DFT results

Task: estimate the PBEsol result for CdHgS2 (cadmium mercury sulfide) (space group No. 156) (+2.4% biaxial strain in the (0001) plane, other dimensions held).
Answer: mean nearest-neighbour distance 2.576 angstrom, shortest center-to-vertex distance in the S coordination polyhedron 2.572 angstrom and maximum first-shell bond length around sulfur 2.590 angstrom

Task: estimate the PET-OMat-S+D3(BJ) (machine-learned potential) result for ScNbO4 (space group C2/m).
Answer: V/N 14.0 Å3/atom

Q: What does revTPSS give for Ga2AsBi (space group R3m) (on the lattice of Ga2AsSb)?
A: The mean density of states in a window of roughly ±0.2 eV centred on E_F is 0.086 states/eV per atom.

Task: estimate the RS-DDH result for Sr3NiO4 (space group R-3c).
Answer: net magnetization 0.25 μ_B/atom

Q: What does SevenNet-l3i5+D3(BJ) (machine-learned potential) give for MgThBr6 (space group P-31m)?
A: The V/N is 33.8 Å3/atom.

Q: What does PBEsol give for BaCaN4 (barium calcium nitride) (space group No. 5) (-3% biaxial strain in the (001) plane, other dimensions held)?
A: The mean density of states in a window of roughly ±0.2 eV centred on E_F is 0.438 states/eV per atom, the energy relative to the unstrained structure is 12.42 meV per atom and the half-trace of the in-plane stress tensor (compression negative) is -4.761 GPa.

Q: What does WC give for NbRhCo4 intermetallic (space group No. 216)?
A: The mean density of states in a window of roughly ±0.2 eV centred on E_F is 1.629 states/eV per atom, the DOS spin polarization near E_F is -60.42 % and the largest local spin magnetic moment μ_spin is 1.335 μ_B.

Q: What does PBEsol give for SrCaNI (space group P-6m2)?
A: The bulk modulus B is 51 GPa.